Computed values

Compound	Space group	System	Functional	Remark	γ_surf [J/m2]
PtSe	P42/mmc	(103) surface	r2SCAN+rVV10	may be polar	1.1
tetragonal Ca5Ac2	No. 139	(1 1 0) face	r2SCAN meta-GGA	-	0.6
BaCd11	I41/amd	(312) surface	r2SCAN meta-GGA	-	0.7
monoclinic La2ZnSnO6	No. 14	(0 1 0) face	r2SCAN meta-GGA	-	1.2
Ca2TiO4	I4/mmm	(101) surface	r2SCAN meta-GGA	perhaps lowered by a distortion	1.0
tetragonal MgHgSi2P4	No. 82	(1 0 2) face	r2SCAN meta-GGA	-	0.8
rhombohedral LiTaWO6	No. 146	(01-12) face	r2SCAN+rVV10	-	1.3
IrSb	P63/mmc	(10-10) surface	DFT (PBEsol)	-	1.1
VO2(B)	C2/m	(001) surface	r2SCAN+U	-	0.6
cubic SrTiO3	-	(2 1 0) face	r2SCAN meta-GGA	-	1.3
Lu2Fe3Al	R-3m	(02-21) surface	r2SCAN meta-GGA	-	1.8
ferroelectric LiTaO3	No. 161	(11-20) face	r2SCAN meta-GGA	perhaps lowered by a distortion	1.4